Calculated properties

1. ordered Cd0.8Hg0.2S0.8Se0.2(010) surface (space group Cm, #8), film 8.3 angstroms in thickness: HSE06 calculated minimum direct band gap 2.284 eV
2. AgCuTeO (space group P4/nmm): SG4 average volume per atom 18 Å³/atom
3. Sr2Zn4AlSn3 (space group P-4m2, #115), La_Sr, substituted fraction x = 1/8: HSE06 substitution energy E_sub -0.6 eV
4. LaCuS2 (space group P3m1), (11-20) surface, 12.1 Å film: MACE-MPA-0 (machine-learned potential) surface formation energy 0.5 J/m2
5. ordered HgS0.6Se0.4 (space group C2, #5), Cl_S (site 2 of 2), 11.1% Cl-doped: r2SCAN cell parameter a 13.57 Å, cell parameter along the b axis 6.073 Å, c lattice constant 9.593 Å, ⟨d_NN⟩ (dopant site, 4-fold coordination) 2.920 Å, change in average atomic volume 2.155 %
6. OsO2Cl2 (space group I4/mmm, #139), ultrathin sheet, layer count 2: HISS (remark: doubtful) magnetic moment per atom 0.2 μB per atom
7. La2YSc (space group R3m, #160): HSE06 (remark: doubtful: it includes the strain energy of another functional's geometry) formation energy from the elements 0.1 eV atom⁻¹
8. HfTa3V4C8 (space group Pm, #6), Mo_V (site 2 of 4), substituted fraction x = 1/8: PET-OMat-S (machine-learned potential) substitution energy E_sub 0.9 eV
9. dihafnium selenide, slab model of the (0001) surface, t ≈ 12 Å, outermost Hf atoms replaced with Ti: MS1 magnetic moment per atom 0.5 μB per atom
10. BaSrCaAg3O6 (space group Cm, #8): HSE06 average volume per atom 15 Å³/atom
11. In2GaN3 (space group C2221), neutral Ga interstitial, 24-atom cell, from the pure elements: BLYP (remark: doubtful: it includes the strain energy of another functional's geometry) E_form 7.1 eV
12. Ti6Bi2N (space group P-3m1, #164), Bi_i[0], supercell size: 27 atoms: HSE06 mean density of states in a window of roughly ±0.4 eV centred on E_F 0.556 states/eV per atom
13. Mg4AuZn3 (space group R-3m, #166), Ag_Au, substituted fraction x = 1/4: AM05 mean density of states in a window of roughly ±0.4 eV centred on E_F 0.303 states/eV per atom
14. ordered Ge0.5Si2Sn0.5C2 (space group Cm, #8), Bi_Ge, substituted fraction x = 1/5: LDA mean density of states in a window of roughly ±0.4 eV centred on E_F 0.140 states/eV per atom
15. TiPdZnAl (space group F-43m): HSE06 calculated band gap 0.0 eV
16. BaSrTi2O6 (space group Fm-3m): PBEsol calculated band gap 1.8 eV; vs expt.: Ba0.5Sr0.5TiO3 (alloy, Pm-3m): optical gap = 3.2 eV (film, spin-coated at 8000 rpm on Si, annealed at 850 C, Tauc plot from reflectance)